{"formula": "gaseous FeCl3⁺", "case": "quintet, cation of: iron trichloride", "xc": "ωB97X-D3(BJ)", "remark": "a ground state's spin is unsure", "Hirshfeld charge on the Fe atom [e]": 0.68, "least positive Hirshfeld charge on one Cl atom [e]": 0.05, "most positive Hirshfeld charge on one Cl atom [e]": 0.13, "Hirshfeld spin population on the Fe atom": 4.02, "lowest Hirshfeld spin population on one Cl atom": -0.24, "highest Hirshfeld spin population on one Cl atom": 0.46}
{"formula": "gaseous FeBr2(CO)4⁻", "case": "doublet, anion of: dibromotetracarbonyliron", "xc": "ωB97X-D3(BJ)", "Hirshfeld charge on the Fe atom [e]": -0.08, "Hirshfeld charge on each Br atom [e]": -0.51, "Hirshfeld charge on each carbonyl ligand [e]": 0.02, "Hirshfeld spin population on the Fe atom": 0.98, "Hirshfeld spin population on each Br atom": 0.08, "Hirshfeld spin population on each carbonyl ligand": -0.04}
{"formula": "gaseous FeOBr", "case": "name: bromooxoiron", "xc": "ωB97X-D3(BJ)", "Hirshfeld charge on the Fe atom [e]": 0.62, "Hirshfeld charge on the O atom [e]": -0.36, "Hirshfeld charge on the Br atom [e]": -0.26, "Hirshfeld spin population on the Fe atom": 4.03, "Hirshfeld spin population on the O atom": 0.87, "Hirshfeld spin population on the Br atom": 0.10}
{"formula": "gaseous Fe(allyl)2⁺", "case": "quartet, rearranged, cation of: bis(allyl)iron", "xc": "ωB97X-D3(BJ)", "Hirshfeld charge on the Fe atom [e]": 0.48, "Hirshfeld spin population on the Fe atom": 3.00}
{"formula": "gaseous Fe(PF3)2⁺", "case": "quartet, cation of: bis(trifluorophosphine)iron", "xc": "ωB97X-D3(BJ)", "Hirshfeld charge on the Fe atom [e]": 0.36, "Hirshfeld charge on each trifluorophosphine ligand [e]": 0.32, "Hirshfeld spin population on the Fe atom": 3.00, "Hirshfeld spin population on each trifluorophosphine ligand": 0.00}
{"formula": "gaseous Fe(OH)(Me-amd)", "case": "name: (N,N'-dimethylacetamidinato)(hydroxo)iron", "xc": "ωB97X-D3(BJ)", "Hirshfeld charge on the Fe atom [e]": 0.44, "Hirshfeld charge on the hydroxo ligand [e]": -0.30, "Hirshfeld charge on the N,N'-dimethylacetamidinato ligand [e]": -0.14, "Hirshfeld spin population on the Fe atom": 3.64, "Hirshfeld spin population on the hydroxo ligand": 0.16, "Hirshfeld spin population on the N,N'-dimethylacetamidinato ligand": 0.20}
{"formula": "gaseous FeI⁺", "case": "quintet, cation of: iron monoiodide", "xc": "ωB97X-D3(BJ)", "Hirshfeld charge on the Fe atom [e]": 0.86, "Hirshfeld charge on the I atom [e]": 0.14, "Hirshfeld spin population on the Fe atom": 3.67, "Hirshfeld spin population on the I atom": 0.33}
{"formula": "gaseous Fe(CO)4(PH3)", "case": "name: tetracarbonyl(phosphine)iron", "xc": "ωB97X-D3(BJ)", "Hirshfeld charge on the Fe atom [e]": -0.12, "least positive Hirshfeld charge on one carbonyl ligand [e]": -0.05, "most positive Hirshfeld charge on one carbonyl ligand [e]": 0.02, "Hirshfeld charge on the phosphine ligand [e]": 0.26}
{"formula": "gaseous Fe(CO)3(SMe2)⁻", "case": "doublet, anion of: tricarbonyl(dimethyl sulfide)iron", "xc": "ωB97X-D3(BJ)", "Hirshfeld charge on the Fe atom [e]": -0.20, "least positive Hirshfeld charge on one carbonyl ligand [e]": -0.30, "most positive Hirshfeld charge on one carbonyl ligand [e]": -0.26, "Hirshfeld charge on the dimethyl sulfide ligand [e]": 0.05, "Hirshfeld spin population on the Fe atom": 0.98, "lowest Hirshfeld spin population on one carbonyl ligand": -0.04}
{"formula": "gaseous Fe(PF3)3", "case": "name: tris(trifluorophosphine)iron", "xc": "ωB97X-D3(BJ)", "Hirshfeld charge on the Fe atom [e]": -0.01, "Hirshfeld charge on each trifluorophosphine ligand [e]": 0.00, "Hirshfeld spin population on the Fe atom": 1.96, "Hirshfeld spin population on each trifluorophosphine ligand": 0.01}
{"formula": "gaseous FeCp(SiH3)(CO)⁻", "case": "doublet, anion of: carbonyl(cyclopentadienyl)(silyl)iron", "xc": "ωB97X-D3(BJ)", "Hirshfeld charge on the Fe atom [e]": -0.07, "Hirshfeld charge on the cyclopentadienyl ligand [e]": -0.31, "Hirshfeld charge on the silyl ligand [e]": -0.34, "Hirshfeld charge on the carbonyl ligand [e]": -0.27, "Hirshfeld spin population on the Fe atom": 1.09, "Hirshfeld spin population on the cyclopentadienyl ligand": 0.02}
{"formula": "gaseous FeCpEt(CO)", "case": "name: carbonyl(cyclopentadienyl)(ethyl)iron", "xc": "ωB97X-D3(BJ)", "remark": "a ground state's spin is unsure", "Hirshfeld charge on the Fe atom [e]": 0.04, "Hirshfeld charge on the cyclopentadienyl ligand [e]": 0.03, "Hirshfeld charge on the ethyl ligand [e]": -0.03, "Hirshfeld charge on the carbonyl ligand [e]": -0.04}